- CsZn2BO3Cl2 [R32, no. 155], -1% (0001) biaxial strain: G0W0+BSE E_b (lowest direct exciton) 1.071 eV, photon energy of the first optically allowed exciton resonance 6.176 eV, refractive index at λ = 589 nm from the Bethe–Salpeter equation 1.602
- MgO2 [Pa-3]: HSE06+BSE E_b (lowest direct exciton) 3.944 eV, photon energy of the first optically allowed exciton resonance 5.390 eV